First-principles data

compound	symmetry	functional	result
hexagonal MnPtGa	#187	r2SCAN meta-GGA	3d orbital population per Mn atom (occupied states) 5.5; DOS-weighted average of E − EF over occupied Mn 3d states -3.26 eV; 5d orbital population per Pt atom (occupied states) 9.0; DOS-weighted average of E − EF over occupied Pt 5d states -3.92 eV; 4s orbital population per Ga atom (occupied states) 1.3; DOS-weighted average of E − EF over occupied Ga 4s states -7.23 eV
triclinic Sr2MnN3	#2	r2SCAN meta-GGA	3d orbital population per Mn atom (occupied states) 5.1; occupied Mn 3d band center relative to the valence band maximum -4.00 eV; 2p orbital population per N atom (occupied states) 4.4; occupied N 2p band center relative to the valence band maximum -3.36 eV
monoclinic Na2Mn2TiS6	#12	r2SCAN meta-GGA	3d orbital population per Mn atom (occupied states) 5.2; occupied Mn 3d band center relative to the valence band maximum -3.12 eV; 3d orbital population per Ti atom (occupied states) 2.5; 3p orbital population per S atom (occupied states) 4.8; occupied S 3p band center relative to the valence band maximum -2.78 eV
orthorhombic Ca2Pt4Zn3	#64	r2SCAN meta-GGA	5d orbital population per Pt atom (occupied states) 9.4; DOS-weighted average of E − EF over occupied Pt 5d states -3.09 eV; 3d orbital population per Zn atom (occupied states) 10; DOS-weighted average of E − EF over occupied Zn 3d states -7.25 eV
Ca2Pt5Si3	Ibam	r2SCAN meta-GGA	5d orbital population per Pt atom (occupied states) 9.1; DOS-weighted average of E − EF over occupied Pt 5d states -4.12 eV; 3p orbital population per Si atom (occupied states) 3.0; DOS-weighted average of E − EF over occupied Si 3p states -4.41 eV
double perovskite Ba2NiOsO6	-	r²SCAN+U	2p orbital population per O atom (occupied states) 5.1; DOS-weighted average of E − EF over occupied O 2p states -3.58 eV
monoclinic rubidium hydrosulfide	#11	r²SCAN+rVV10	4p orbital population per Rb atom (occupied states) 6.0; occupied Rb 4p band center relative to the valence band maximum -9.79 eV; 1s orbital population per H atom (occupied states) 0.7; occupied H 1s band center relative to the valence band maximum -5.59 eV; 3p orbital population per S atom (occupied states) 5.0; occupied S 3p band center relative to the valence band maximum -1.18 eV
triclinic C12H10N2S6	#2	r²SCAN+rVV10	2p orbital population per C atom (occupied states) 2.6; occupied C 2p band center relative to the valence band maximum -6.16 eV; 1s orbital population per H atom (occupied states) 0.7; occupied H 1s band center relative to the valence band maximum -6.13 eV; 2p orbital population per N atom (occupied states) 3.4; occupied N 2p band center relative to the valence band maximum -5.21 eV
orthorhombic Y4Au3Ge	#25	r2SCAN meta-GGA	4d orbital population per Y atom (occupied states) 2.0; DOS-weighted average of E − EF over occupied Y 4d states -2.33 eV; 5d orbital population per Au atom (occupied states) 9.5; DOS-weighted average of E − EF over occupied Au 5d states -5.18 eV; 4s orbital population per Ge atom (occupied states) 1.4; DOS-weighted average of E − EF over occupied Ge 4s states -8.46 eV
cubic CaMgPt4	#216	r2SCAN meta-GGA	5d orbital population per Pt atom (occupied states) 9.1; DOS-weighted average of E − EF over occupied Pt 5d states -3.40 eV
triclinic C10H11N3O2	#2	r²SCAN+rVV10	2p orbital population per N atom (occupied states) 3.0; occupied N 2p band center relative to the valence band maximum -5.28 eV
orthorhombic Au4Sn3Bi	#65	r2SCAN meta-GGA	6s orbital population per Bi atom (occupied states) 1.9; DOS-weighted average of E − EF over occupied Bi 6s states -11.02 eV; 6p orbital population per Bi atom (occupied states) 3.2; DOS-weighted average of E − EF over occupied Bi 6p states -3.24 eV
cubic Pt7Ag	#225	r2SCAN meta-GGA	5d orbital population per Pt atom (occupied states) 9.0; DOS-weighted average of E − EF over occupied Pt 5d states -3.26 eV; 4d orbital population per Ag atom (occupied states) 9.8; DOS-weighted average of E − EF over occupied Ag 4d states -4.26 eV
CuMnTe3	P-1	r2SCAN meta-GGA	5p orbital population per Te atom (occupied states) 4.5; DOS-weighted average of E − EF over occupied Te 5p states -2.95 eV
orthorhombic CuSbS	#62	r2SCAN meta-GGA	3d orbital population per Cu atom (occupied states) 9.7; DOS-weighted average of E − EF over occupied Cu 3d states -2.67 eV; 5s orbital population per Sb atom (occupied states) 1.7; DOS-weighted average of E − EF over occupied Sb 5s states -9.89 eV; 5p orbital population per Sb atom (occupied states) 3.0; DOS-weighted average of E − EF over occupied Sb 5p states -4.25 eV
orthorhombic GeIrO4	#65	r2SCAN meta-GGA	4s orbital population per Ge atom (occupied states) 0.6; DOS-weighted average of E − EF over occupied Ge 4s states -9.59 eV; 4p orbital population per Ge atom (occupied states) 0.9; DOS-weighted average of E − EF over occupied Ge 4p states -6.68 eV; 5d orbital population per Ir atom (occupied states) 6.7; DOS-weighted average of E − EF over occupied Ir 5d states -3.43 eV
rhombohedral lead zirconate	#148	r²SCAN+rVV10	6s orbital population per Pb atom (occupied states) 1.8; occupied Pb 6s band center relative to the valence band maximum -5.79 eV; 6p orbital population per Pb atom (occupied states) 1.0; occupied Pb 6p band center relative to the valence band maximum -3.12 eV; 4d orbital population per Zr atom (occupied states) 1.8; occupied Zr 4d band center relative to the valence band maximum -3.43 eV
AgTaO2(SeO3)	Pbcm	r2SCAN meta-GGA	2p orbital population per O atom (occupied states) 4.9; occupied O 2p band center relative to the valence band maximum -3.35 eV
rhombohedral PdTi3S6	#148	r2SCAN meta-GGA	4d orbital population per Pd atom (occupied states) 9.0; DOS-weighted average of E − EF over occupied Pd 4d states -3.00 eV; 3d orbital population per Ti atom (occupied states) 2.7; DOS-weighted average of E − EF over occupied Ti 3d states -3.39 eV; 3p orbital population per S atom (occupied states) 4.6; DOS-weighted average of E − EF over occupied S 3p states -3.86 eV
orthorhombic La2CuHfS5	#36	r2SCAN meta-GGA	5d orbital population per La atom (occupied states) 1.8; 4f orbital population per La atom (occupied states) 0.2; DOS-weighted average of E − EF over occupied La 4f states -3.26 eV; 3d orbital population per Cu atom (occupied states) 9.7; DOS-weighted average of E − EF over occupied Cu 3d states -3.57 eV; 5d orbital population per Hf atom (occupied states) 2.8
hexagonal Cs3UF8	#186	r²SCAN+U	2p orbital population per F atom (occupied states) 5.5; occupied F 2p band center relative to the valence band maximum -3.19 eV
monoclinic NiPd8Ga2	#12	r2SCAN meta-GGA	4p orbital population per Ga atom (occupied states) 2.0; DOS-weighted average of E − EF over occupied Ga 4p states -3.99 eV
EuAu2Ge2	I4/mmm	r2SCAN meta-GGA	4s orbital population per Ge atom (occupied states) 1.4; DOS-weighted average of E − EF over occupied Ge 4s states -9.00 eV; 4p orbital population per Ge atom (occupied states) 3.0; DOS-weighted average of E − EF over occupied Ge 4p states -3.62 eV
orthorhombic Hg2CdTeSe2	#36	r²SCAN+rVV10	5p orbital population per Te atom (occupied states) 5.0; DOS-weighted average of E − EF over occupied Te 5p states -2.09 eV; 4p orbital population per Se atom (occupied states) 5.0; DOS-weighted average of E − EF over occupied Se 4p states -2.51 eV